crystal	symmetry	case	theory	remark	result
Tl2Ga2S3Te	P3m1	at 2 GPa	rVV10	-	lowest zone-center optical phonon frequency (negative if imaginary) 20.76 1/cm
Mg2BeZnSe4	I-42m, no. 121	-	PET-MAD-S 1.6+D3(BJ) (machine-learned potential)	-	lowest zone-center optical phonon frequency (negative if imaginary) 83.55 1/cm
Zn2Si	Fm-3m, no. 225	-1% biaxial strain parallel to (001)	r²SCAN	-	lowest zone-center optical phonon frequency (negative if imaginary) 131.5 1/cm
AlB2-type ZrB2	P6/mmm	-	rev-vdW-DF2	-	lowest zone-center optical phonon frequency (negative if imaginary) 451.9 1/cm
In4BiSb3	P-43m, no. 215	ε = +2.4% along [001], all other strain components zero	MACE-MPA-0 (machine-learned potential)	-	lowest zone-center optical phonon frequency (negative if imaginary) 40.52 1/cm
PdPtBr6	R-3	on the lattice of NiPtBr6	GGA-PBEsol	doubtful: a missing or small moment may come from starting with too little spin, or none	lowest zone-center optical phonon frequency (negative if imaginary) 51.27 1/cm
PI3	P-1	-	r²SCAN+D3(BJ)	-	lowest zone-center optical phonon frequency (negative if imaginary) 20.42 1/cm
hexagonal Na3Sb	-	pressurized to 8 GPa	GGA-PBEsol	-	lowest zone-center optical phonon frequency (negative if imaginary) -26.19 1/cm
Ba4Ge2SeS7	P1, no. 1	-	PET-OMat-S (machine-learned potential)	-	lowest zone-center optical phonon frequency (negative if imaginary) 19.24 1/cm
SnSi4Ge2C	Pm, no. 6	-1% biaxial strain parallel to (001)	r²SCAN	-	lowest zone-center optical phonon frequency (negative if imaginary) 57.37 1/cm
ScCl3	Pm-3m, no. 221	-	GGA-PBEsol	-	lowest zone-center optical phonon frequency (negative if imaginary) 74.26 1/cm; average high-frequency dielectric constant 3.635; directionally averaged long-wavelength refractive index 1.907; n_e − n_o 0.000
AgHg2InS4	I-42m	+3% uniaxial strain along [001], other dimensions held	r²SCAN	-	lowest zone-center optical phonon frequency (negative if imaginary) 27.18 1/cm
AuI	Cmme, no. 67	-	r²SCAN+D3(BJ)	-	lowest zone-center optical phonon frequency (negative if imaginary) 30.00 1/cm
CaAg2Zn2	I4/mmm, no. 139	-	HSE	-	lowest zone-center optical phonon frequency (negative if imaginary) 76.14 1/cm
O	P4_2/mnm, no. 136	pressurized to 3 GPa	rVV10	doubtful: two programs disagree under rVV10	lowest zone-center optical phonon frequency (negative if imaginary) 58.60 1/cm
chalcopyrite-type CuPN2	-	-	r²SCAN	-	lowest zone-center optical phonon frequency (negative if imaginary) 121.0 1/cm; κ_L,c(300 K) 18.97 W/m-K